{"compound": "tetragonal CdAg2I4", "space_group": "I-42m", "system": "biaxially strained by +2.4% in the (100) plane", "method": "DFT (r2SCAN)", "low-frequency dielectric constant": 6.4}
{"compound": "tetragonal ZnZrY2", "space_group": "P4mm", "system": "keeping the Sc2ZrZn lattice", "method": "DFT (r2SCAN)", "product of resistivity and electron mean free path in the ab plane [10⁻¹⁶ Ω m²]": 10.10, "ρ_0λ along c [10⁻¹⁶ Ω m²]": 17.15}